Computed values

At the r2SCAN+rVV10 level, Se₆TaTiZr (P3m1, No. 156) shows a density of states within about 0.2 eV of the Fermi level of 0.364 states/eV per atom.